Calculated properties

- HfZrO4 (hafnium zirconate) (Pc), nitrogen substituting for oxygen paired with tungsten substituting for hafnium, polar orthorhombic phase, Hf and Zr in alternate (001) planes, charge -1, spin 1, on the O site with 2 Hf and 2 Zr at a mean 2.19 Å, about C1 symmetry, nucleus: Zr with 6 O at 2.11 to 2.33 Å and 1 N at 2.18 Å, 3.35 Å from the atom with the most spin: r2SCAN on HSE06 geometries (remark: hardly checked against measurements for such a metal; the isotropic part lacks core polarization; in a test radical the isotropic part was over 25% off the all-electron value) ⁹¹Zr dipolar hyperfine term T (A∥ = a_iso + 2T) -0.64 MHz
- monoclinic zirconium(IV) oxide (P2_1/c), lanthanum substituting for zirconium paired with niobium substituting for zirconium, charge +1, spin 1/2, about C1 symmetry, nucleus: Zr with 7 O at 2.01 to 2.50 Å, 2.21 Å from the atom with the most spin: r2SCAN on HSE06 geometries (remark: a lower, rearranged state exists; the isotropic part lacks core polarization; in a test radical the isotropic part was over 25% off the all-electron value) ⁹¹Zr dipolar hyperfine term T (A∥ = a_iso + 2T) -1.09 MHz